According to DFT (r2SCAN), an extra N atom in amorphous W2N (mean over cells, without zero-point energy) (remark: not checked against measurements; the glass itself settled at a saddle, which makes this unsure; leaves out a cell with no converged saddle; exchange with the host's own atoms wasn't searched, and may be easier; for H in metallic glasses such barriers are mostly above the measured ones; a learned potential made the glass) has a per-atom activation energy of the permeation coefficient with N2 gas as the reference state of 1.17 eV.
According to rev-vdW-DF2, MoCp(CO)2(NO) adsorbed on Mo(321) (remark: this method missed its lab check on binding energies) has a ΔG_ads (harmonic approximation, 200 °C, 10 Pa) of -4.73 eV, a ΔG_ads (harmonic approximation, 300 °C, 10 Pa) of -4.38 eV and a ΔG_ads (harmonic approximation, 400 °C, 10 Pa) of -4.04 eV.
At the r2SCAN with spin–orbit coupling + Boltzmann transport with a constant mean free path level, Y2Ir3Ge5 in Ibam (r2SCAN structure, axes c < a < b) (remark: the same calculation in r2SCAN missed its lab check) shows an apparent Hall density at T = 295 K based on the magnitude of the average RH of 1.71 ×10²² cm⁻³ and a carrier Hall mobility normalised to a mean free path of 1 nm at 295 K of 0.984 cm²/(V s).
At the r2SCAN-D4//ωB97X-D3(BJ) level, the reaction NbF5(OH2)(g) + e⁻ → NbF5⁻(g) + H2O(g) (remark: not checked against measurements) shows a thermodynamic threshold energy at 0 K of -0.75 eV.